DFT results

Crystal, Theory, Remark, Result
"transfer of CH2CHCH2 from adsorbed Mo(CH2CHCH2) to the Mo(110) surface, leaving a Mo adatom", harmonic transition-state theory on optB88-vdW//rev-vdW-DF2, the same calculation in rev-vdW-DF2 missed its lab check on barriers, "log10 of the forward rate constant in s⁻¹ (200 °C) 7.0; log10 of the forward rate constant in s⁻¹ (300 °C) 8.0; log10 of the forward rate constant in s⁻¹ (400 °C) 8.6; log10 of the backward rate constant in s⁻¹ (300 °C, per site at unit coverages) 6.6"
decomposition of surface-bound RuOF3 to surface-bound RuF3 and oxygen adatom on Ru(0001), harmonic transition-state theory on optB88-vdW//rev-vdW-DF2, the same calculation in rev-vdW-DF2 missed its lab check on barriers, "log10 of the forward rate constant in s⁻¹ (200 °C) 8.9; log10 of the forward rate constant in s⁻¹ (300 °C) 9.6; log10 of the forward rate constant in s⁻¹ (400 °C) 10.1; log10 of the backward rate constant in s⁻¹ (300 °C, per site at unit coverages) 2.9"
decomposition of surface-bound CH3C(CH2)N to surface-bound CH3C(CH)N and hydrogen adatom on W(110), harmonic transition-state theory on optB88-vdW//rev-vdW-DF2, the same calculation in rev-vdW-DF2 missed its lab check on barriers, "log10 of the forward rate constant in s⁻¹ (200 °C) 10.0; log10 of the forward rate constant in s⁻¹ (300 °C) 10.6; log10 of the forward rate constant in s⁻¹ (400 °C) 11.0; log10 of the backward rate constant in s⁻¹ (300 °C, per site at unit coverages) 4.9"
CNH(ads) → CN(ads) + H(ads) on Al3Sc(111) with mixed Al/Sc termination, harmonic transition-state theory on rev-vdW-DF2, this method missed its lab check on barriers, log10 of the forward rate constant in s⁻¹ (200 °C) 5.2; log10 of the forward rate constant in s⁻¹ (300 °C) 6.8; log10 of the forward rate constant in s⁻¹ (400 °C) 7.9